DFT results

PBE run on (11-20) BeNaAs surface in P63/mmc, 3.8 Å thick layer finished: IP = 4.00 eV